Simulation summary

Calculations on 2,2,6,6-tetramethyl-3,5-heptanedione (enol) adsorbed on amorphous SiO2 with 2.1 OSiMe3 and 2.1 OH per nm² (molecularly adsorbed at 0.69 per nm²) with r²SCAN+rVV10 (remark: distant slab atoms move, so it may depend on the cell's size; one small patch, and a learned potential made the glass; the surface is metastable, as it has a lower form; at best metastable, as a reacted form is lower in r2SCAN+rVV10) yield a net Bader charge on the adsorbate of 0.03 e and a vacuum level shift on adsorption of -0.83 eV. Calculations on H adatom on Ru(0001) already carrying 5.9 I atoms/nm² (lateral cell area: 1.02 nm²) with rev-vdW-DF2 yield a net Bader charge on the adsorbate of -0.24 e, a work function change on adsorption of 0.03 eV and a highest harmonic wavenumber of the adsorbate of 1240 cm-1. Calculations on the CH₂C(O)CHN(CH₂)CH₂O/Cu(111) adsorption system with rev-vdW-DF2 yield a net Bader charge on the adsorbate of -1.12 e, a work function change on adsorption (one adsorbate per 0.9 nm²) of -0.88 eV and a highest harmonic wavenumber of the adsorbate of 3096 cm-1. With r²SCAN+rVV10, we obtain for Al(NEt2)3 adsorbed on hydroxylated α-Al2O3(0001), with 15.3 bridging OH per nm² (molecularly adsorbed at 0.73 per nm²) (remark: a bond of the surface opens) a net Bader charge on the adsorbate of 0.12 e and a vacuum level shift on adsorption of 0.67 eV. With rev-vdW-DF2, we obtain for OH adsorbed on Si-terminated CoSi₂(111) precovered with 10.8 O per nm² (lateral cell area: 1.12 nm²) (remark: the surface itself rearranges; the layer rearranges into a lower form than its reference; an adsorbed state may be short-lived; the layer has a lower arrangement that the search missed; may include a further rebuilding of the surface) a net Bader charge on the adsorbate of -0.77 e, a work function change on adsorption of 0.20 eV and a highest harmonic wavenumber of the adsorbate of 3603 cm-1. With rev-vdW-DF2, we obtain for Rh(C5H7O2)3 adsorbed on Si-modified Rh(111) (10.2 Si adatoms per nm²) (1.57 nm² cell, acac: acetylacetonate) a net Bader charge on the adsorbate of -1.44 e, a work function change on adsorption of -1.49 eV and a highest harmonic wavenumber of the adsorbate of 3115 cm-1. Calculations on GaMe3 adsorbed on hydroxylated monoclinic HfO2(-111), with 2.3 terminal OH, 2.3 bridging OH and 2.3 H2O per nm² (molecularly adsorbed at 0.76 per nm²) with r²SCAN+rVV10 (remark: a bond of the surface opens) yield a net Bader charge on the adsorbate of -0.04 e and a vacuum level shift on adsorption of 0.20 eV. Calculations on the CH₃C(CH)CH/Mo(321) adsorption system with rev-vdW-DF2 yield a net Bader charge on the adsorbate of -1.32 e, a work function change on adsorption (one adsorbate per 1.11 nm²) of -0.40 eV and a highest harmonic wavenumber of the adsorbate of 3028 cm-1. Calculations on H₂ adsorbed on the H-precovered (9.7 nm⁻²), Si-terminated (112) surface of tetragonal MoSi₂ (lateral cell area: 1.24 nm²) with rev-vdW-DF2 yield a net Bader charge on the adsorbate of -0.01 e, a work function change on adsorption of -0.01 eV and a highest harmonic wavenumber of the adsorbate of 4261 cm-1. Calculations on atomic F adsorbed on Si(111), with one OH on each top Si atom (adsorbate density 0.87 nm^-2) with r²SCAN+rVV10 (remark: an idealized termination; a bond of the surface opens) yield a net Bader charge on the adsorbate of -0.90 e, a vacuum level shift on adsorption of 0.28 eV and a magnitude of the adsorbate's Hirshfeld spin moment of 0.03 μB. Calculations on CH₂OH adspecies on the Si termination of tetragonal WSi₂(112) with rev-vdW-DF2 yield a net Bader charge on the adsorbate of -0.61 e, a work function change on adsorption (one adsorbate per 1.24 nm²) of 0.13 eV and a highest harmonic wavenumber of the adsorbate of 3514 cm-1. Calculations on HF on TiN(111) capped by 1 ML O in the N lattice sites of the next layer (molecularly adsorbed at 1.08 per nm²) with r²SCAN+rVV10 (remark: an idealized termination) yield a net Bader charge on the adsorbate of -0.03 e and a work function change on adsorption of 0.76 eV.